Computed values

Task: estimate the PET-OMat-S+D3(BJ) (machine-learned potential) result for the Hf_i^0 defect in HfZrSn2S8 [I-4m2, No. 119] (24-atom cell, chemical potentials of the pure elements).
Answer: energy of formation -2.01 eV

Q: What does r2SCAN give for the Ti_Al^0 defect (next to 3 Al, 2 Mo and 7 Ti) in Ti4MoAl3 [Cm, No. 8] (supercell of 32 atoms)?
A: The average nearest-neighbor outward relaxation at the defect site is 0.008 Å and the greatest distance moved by any host atom is 0.066 Å.

Q: What does LDA give for the Co_Zn defect in Cu2ZnGeTe4 [I-4, No. 82] (1 out of 4) (remark: doubtful: it includes the strain energy of another functional's geometry)?
A: The substitution energy is 1.68 eV.

Q: What does rMS-RPBEl give for VCrFeSi [F-43m] (remark: doubtful: it includes the strain energy of another functional's geometry)?
A: The formation energy is -0.38 eV/atom.

Task: estimate the r2SCAN result for HfTiAs [I4/mmm].
Answer: lattice parameter a 3.747 Å, lattice constant c 14.73 Å, volumetric mass density 9.675 g/cm^3, average nearest-neighbor distance ⟨d_NN⟩ 2.694 Å and mean interatomic distance between hafnium and its 5 nearest neighbouring atoms 2.757 Å

Q: What does r2SCAN give for a (110) slab of Hf2NbGa (approximately 7 Å thick)?
A: The work function is 4.47 eV.

Q: What does HISS give for NiV2F12 [P-1, No. 2]?
A: The maximum atom-resolved spin moment is 1.812 μ_B.

Task: estimate the SevenNet-0 (machine-learned potential) result for Be4FeRu3Si4 [Imm2].
Answer: bulk elastic modulus 177 GPa

Task: estimate the WC result for a (110) slab of MgSc3In2 (≈8 Å thick, In → Tl substitution at the outermost In sites).
Answer: mean density of states in a window of roughly ±0.2 eV centred on E_F 1.344 states/eV per atom

Task: estimate the LDA result for the (10-10) surface of HfPtAl [P-62m] (6.1 Å film).
Answer: computed bandgap energy 0.00 eV

Task: estimate the HSEsol result for the (11-20) surface plane of Mg4Ag3Sn [R-3m, No. 166] (film thickness 7.1 Å) (remark: doubtful: it includes the strain energy of another functional's geometry).
Answer: E_surf 0.77 J/m^2

Task: estimate the HSE06 result for the (100) surface of MgNiIn [Pnma] (4.3 Å film) (remark: doubtful: it includes the strain energy of another functional's geometry).
Answer: E_surf 1.03 J/m^2

Task: estimate the SOGGA result for the (10-10) surface plane of Hf6AuAs2 [P-62m, No. 189] (film thickness 12.8 Å).
Answer: work function 3.93 eV

Q: What does HSE06 give for the Lu_Sn defect in stannite-type CZTS (1 out of 4)?
A: The computed largest gap near E_F is 1.243 eV and the computed E_LUMO − E_HOMO is 0.000 eV.

Q: What does GAM give for the (010) surface of InGa2AsSb2 [Cm] (8.6 Å film)?
A: The E_vac − E_VBM is 4.57 eV.

Task: estimate the HSE06 result for the (010) surface plane of Ba2GeBi2 [C2/m, No. 12] (film thickness 6.9 Å).
Answer: computed direct band gap 0.555 eV

Q: What does BEEF-vdW give for the (100) surface plane of tantalum monoboride [Cmcm, No. 63] (film thickness 4.9 Å)?
A: The mean density of states in a window of roughly ±0.2 eV centred on E_F is 0.685 states/eV per atom.

Q: What does r2SCAN+rVV10 give for the Cu_Si defect in zinc-blende SiGe [F-43m, No. 216] (1 out of 27) (remark: doubtful)?
A: The substitution energy is 1.56 eV.

Task: estimate the r2SCAN result for the (010) surface plane of Ti5TaCo6 [Cmmm, No. 65] (film thickness 12.5 Å) (remark: doubtful).
Answer: mean density of states in a window of roughly ±0.2 eV centred on E_F 0.668 states/eV per atom, spin polarisation near the Fermi level 45.50 % and maximum atom-resolved spin moment 1.424 μ_B

Task: estimate the SCAN+rVV10 result for HfS2Br2 [C2/m, No. 12].
Answer: volume 25.6 Å^3/atom

Q: What does r2SCAN+D3(BJ)-ATM+SOC give for the (110) surface of Nb3W4Mo [P4mm] (6.7 Å film)?
A: The mean density of states in a window of roughly ±0.2 eV centred on E_F is 0.996 states/eV per atom.

Q: What does AM05 give for the Hf_Ca defect in Ca2YAu2AgIn3 [Cm, No. 8] (1 out of 6) (remark: doubtful: it includes the strain energy of another functional's geometry)?
A: The substitution energy is 0.77 eV.

Q: What does r2SCAN give for the (10-10) surface of SrAu6Si [R-3m] (5.8 Å film)?
A: The work function is 4.34 eV.

Task: estimate the PBEsol result for the (100) surface plane of Co3Pt3Ni2 [Immm, No. 71] (film thickness 3.6 Å).
Answer: net magnetization 1.07 μB/atom